We ran rSCAN on B2 nickel monoaluminide and found that its DOS near EF (about ±0.2 eV) is 0.395 states/eV per atom and its average band velocity magnitude at EF is 7.650 10⁵ m/s.

When HfMoO4F2 (Pmmm, No. 47) is calculated with RPBE, the DOS near EF (about ±0.2 eV) is 0.259 states/eV per atom.

When La2RuAlO6 (P4/mmm, No. 123) (under an applied pressure of 5 GPa) is calculated with PBE, the DOS near EF (about ±0.2 eV) is 0.302 states/eV per atom, the spin polarization near EF is -23.60 % and the maximum spin magnetic moment on a single atom is 0.483 Bohr magnetons.

When rock-salt ScN (Fm-3m) (at 10 GPa) is calculated with PBE, the DOS near EF (about ±0.2 eV) is 0.025 states/eV per atom.

When PtIr3 (P2/m) is calculated with LDA, the DOS near EF (about ±0.2 eV) is 1.306 states/eV per atom and the average band velocity magnitude at EF is 4.658 10⁵ m/s.

We ran PBE on ordered PtNiSi0.5Ge1.5 (Pm, No. 6) ((001)-plane biaxial strain: +1%) and found that its DOS near EF (about ±0.2 eV) is 0.332 states/eV per atom.

We ran revPBE on TaWMo2P4 (Pmm2) and found that its DOS near EF (about ±0.2 eV) is 0.377 states/eV per atom.

We ran PBEsol on CdSnPAs (R3m, No. 160) (uniaxial strain ε = -1.6% along [0001]) and found that its DOS near EF (about ±0.2 eV) is 0.228 states/eV per atom, its average band velocity magnitude at EF is 3.703 10⁵ m/s, its elastic strain energy is 1.639 meV/atom and its σ (uniaxial, tension positive) is -1.167 GPa.

When Fe5Ni (C2/m) (+2.4% uniaxial strain along [010]) is calculated with PBEsol, the DOS near EF (about ±0.2 eV) is 1.034 states/eV per atom, the spin polarization near EF is -34.30 %, the maximum spin magnetic moment on a single atom is 2.493 Bohr magnetons, the elastic strain energy is 1.096 meV/atom and the σ (uniaxial, tension positive) is 1.651 GPa.

When FeNi3B4 (Pm, No. 6) is calculated with optB88-vdW, the DOS near EF (about ±0.2 eV) is 0.419 states/eV per atom, the spin polarization near EF is -6.51 % and the maximum spin magnetic moment on a single atom is 0.554 Bohr magnetons.

When LaBiFe2O6 (R32, No. 155) (under an applied pressure of 5 GPa) is calculated with SCAN, the DOS near EF (about ±0.2 eV) is 0.336 states/eV per atom, the spin polarization near EF is -46.19 % and the maximum spin magnetic moment on a single atom is 3.523 Bohr magnetons.

When SnSi6C3 (Cm, No. 8) (under an applied pressure of 6 GPa) is calculated with r²SCAN, the DOS near EF (about ±0.2 eV) is 0.189 states/eV per atom.

When MoTi2Si6 (P-3m1) (at 5 GPa) is calculated with RPBE+SOC, the DOS near EF (about ±0.2 eV) is 0.371 states/eV per atom.

When HfTa3N4 (P-6m2, No. 187) is calculated with WC, the DOS near EF (about ±0.2 eV) is 0.195 states/eV per atom.

When NiAs-type chromium antimonide (under an applied pressure of 10 GPa) is calculated with r²SCAN+rVV10, the DOS near EF (about ±0.2 eV) is 0.435 states/eV per atom, the spin polarization near EF is 26.46 % and the maximum spin magnetic moment on a single atom is 2.870 Bohr magnetons. In the lab, CrSb (P63/mmc) at ambient pressure shows an ordered moment of 2.7 μB (for Cr, 298 K, neutron diffraction).

When WNbS4 (P-6m2, No. 187) (+1% biaxial strain in (0001), no Poisson relaxation) is calculated with PBE+D3(BJ), the DOS near EF (about ±0.2 eV) is 0.433 states/eV per atom, the elastic strain energy is 2.718 meV/atom and the direction-averaged in-plane stress σip (positive for tension) is 2.644 GPa.

We ran rSCAN on ordered PdGe0.5Si0.5 (P2_1/m, No. 11) (+1.5% shear, axes [001] and [100]) and found that its DOS near EF (about ±0.2 eV) is 0.279 states/eV per atom.

When TiVO4 (Cmmm, No. 65) ((001)-plane biaxial strain: +1%) is calculated with PBE (remark: doubtful: the average over energy may be far from the value at the Fermi level itself, and can even change the other way), the DOS near EF (about ±0.2 eV) is 0.462 states/eV per atom.

We ran PBE on Ni3Sn-type MoRh3 and found that its DOS near EF (about ±0.2 eV) is 0.846 states/eV per atom.

We ran PBEsol on Ni4ZnO5 (Immm, No. 71) and found that its DOS near EF (about ±0.2 eV) is 0.605 states/eV per atom, its spin polarization near EF is -18.67 % and its maximum spin magnetic moment on a single atom is 1.361 Bohr magnetons.

We ran PBE on fcc niobium metal and found that its DOS near EF (about ±0.2 eV) is 1.532 states/eV per atom and its average band velocity magnitude at EF is 4.889 10⁵ m/s.

We ran LDA (VWN) on ordered Nb0.5Ta0.5C (P-6m2, No. 187) and found that its DOS near EF (about ±0.2 eV) is 0.464 states/eV per atom and its average band velocity magnitude at EF is 5.846 10⁵ m/s.

When a free-standing 2D crystal of NbMoS4 is calculated with PBE, the DOS near EF (about ±0.2 eV) is 0.476 states/eV per atom.

When Ta3Ti2C5 (C2/m, No. 12) (uniaxial strain ε = +1.5% along [010]) is calculated with LDA (VWN), the DOS near EF (about ±0.2 eV) is 0.310 states/eV per atom.

When monoclinic tantalum ditelluride (C2/m, No. 12) (uniaxial strain ε = -1.5% along [100]) is calculated with PBE+D3(BJ), the DOS near EF (about ±0.2 eV) is 0.357 states/eV per atom, the elastic strain energy is 1.158 meV/atom and the σ (uniaxial, tension positive) is -0.986 GPa.

When Re2Ag (Cmmm, No. 65) is calculated with r²SCAN, the DOS near EF (about ±0.2 eV) is 0.828 states/eV per atom.

We ran r²SCAN+D3(BJ) on LiWO3 (R-3c, No. 167) and found that its DOS near EF (about ±0.2 eV) is 0.272 states/eV per atom, its polycrystalline shear modulus in the Voigt-Reuss-Hill approximation is 101.0 GPa, its Hill Young's modulus EH is 252.0 GPa, its elastic constant C11 is 298.6 GPa, its elastic constant C12 is 61.08 GPa and its elastic constant C13 is 126.1 GPa.

We ran PBE on Ti3AlB (Pm-3m) (-3.6% uniaxial strain along [110], other dimensions held) and found that its DOS near EF (about ±0.2 eV) is 0.594 states/eV per atom, its elastic strain energy is 17.55 meV/atom and its σ (uniaxial, tension positive) is -10.33 GPa.

When Ta2ZrSi6 (C222, No. 21) is calculated with optB86b-vdW, the DOS near EF (about ±0.2 eV) is 0.217 states/eV per atom.

We ran PBE on Pt2LiIn (P4/mmm, No. 123) and found that its DOS near EF (about ±0.2 eV) is 0.304 states/eV per atom and its average band velocity magnitude at EF is 8.114 10⁵ m/s.

When FeCoNi (P3m1, No. 156) ((0001)-plane biaxial strain: +1.5%) is calculated with PBE, the DOS near EF (about ±0.2 eV) is 1.278 states/eV per atom, the average band velocity magnitude at EF is 2.329 10⁵ m/s, the spin polarization near EF is -74.88 %, the maximum spin magnetic moment on a single atom is 2.536 Bohr magnetons, the elastic strain energy is 5.886 meV/atom and the direction-averaged in-plane stress σip (positive for tension) is 5.297 GPa.

When Ti2NbN3 (Immm) is calculated with r²SCAN, the DOS near EF (about ±0.2 eV) is 0.404 states/eV per atom.